Simulation summary

Calculations on a t-ZrO₂ (101) slab in vacuum (P42/nmc, 6 cation layers) (indexed on a 3.6 × 3.6 × 5.2 Å cell, bare, doped with 1 N for O and 1 F for O per 45 Å² cell, dopants in the second cation layer) with LDA on r²SCAN+rVV10 geometries (remark: not checked against measurements) yield an energy of solution of N from HF and NH₃, releasing H₂O of 1.801 eV per N and a doping-induced change in the vacuum level difference (dopant-side surface minus opposite surface) of -0.53 eV.

With HSE06 ΔSCF on r²SCAN+rVV10 geometries, we obtain for a C atom (bonded to 3 H and N; one of 8 alike) of intact adsorbed Zr(NMe2)4 on hydroxylated monoclinic HfO2(-111), with 2.3 terminal OH and 2.3 bridging OH per nm² (coverage 0.76 per nm²) (remark: not checked against measurements; at best metastable, as a reacted form is lower) a C 1s chemical shift relative to C bonded to 3 H and N in gaseous tetrakis(dimethylamido)zirconium, averaged over 8 such atoms of -0.80 eV.